Crystal  Space group  Method  Result
tetragonal Pt$_2$CuAl  I$\bar{4}$m2, #119  DFT (PBEsol)  elastic constant C13 182.2 GPa; elastic constant C33 286.5 GPa; elastic constant C44 41.92 GPa; Drude plasma energy (along c) 7.274 eV; resistivity times mean free path, ρλ (mean over directions) 10.55 10⁻¹⁶ Ω m²; resistivity times mean free path, ρλ (in the basal plane) 15.07 10⁻¹⁶ Ω m²
tetragonal HfZrN$_2$  P4/mmm, #123  DFT (PBE)  elastic constant C13 103.4 GPa; elastic constant C33 568.8 GPa; elastic constant C44 118.5 GPa; Poisson's ratio (Hill average) 0.249; longitudinal speed of sound in a polycrystal 6.719 km/s; transverse speed of sound in a polycrystal 3.884 km/s
hexagonal K$_6$ZnTe$_4$  P6$_3$mc, #186  DFT (PBE)  elastic constant C13 10.45 GPa; elastic constant C33 19.39 GPa; elastic constant C44 7.84 GPa; Poisson's ratio (Hill average) 0.286; longitudinal speed of sound in a polycrystal 2.896 km/s; transverse speed of sound in a polycrystal 1.584 km/s
hexagonal LiCaP  P$\bar{6}$2m, #189  DFT (PBEsol)  elastic constant C13 28.76 GPa; elastic constant C33 127.2 GPa; elastic constant C44 51.68 GPa; Poisson's ratio (Hill average) 0.179; longitudinal speed of sound in a polycrystal 6.969 km/s; transverse speed of sound in a polycrystal 4.358 km/s
SnSi13  R3  r2SCAN meta-GGA  elastic constant C13 40.51 GPa; elastic constant C33 193.5 GPa; elastic constant C44 58.18 GPa; Poisson's ratio (Hill average) 0.216; Vickers hardness (empirical estimate) 9.656 GPa; longitudinal speed of sound in a polycrystal 8.039 km/s
AlB2-type niobium diboride  P6/mmm, #191  DFT (PBEsol)  elastic constant C13 195.4 GPa; elastic constant C33 466.5 GPa; elastic constant C44 238.8 GPa; Poisson's ratio (Hill average) 0.207; longitudinal speed of sound in a polycrystal 9.248 km/s; transverse speed of sound in a polycrystal 5.622 km/s
rhombohedral NbSSe  R3m, #160  optB88-vdW  elastic constant C13 11.07 GPa; elastic constant C33 51.73 GPa; elastic constant C44 9.37 GPa; Poisson's ratio (Hill average) 0.278
hexagonal WMoS$_2$Se$_2$  P$\bar{6}$m2, #187  PBE+D3(BJ)  elastic constant C13 11.77 GPa; elastic constant C33 66.35 GPa; elastic constant C44 22.51 GPa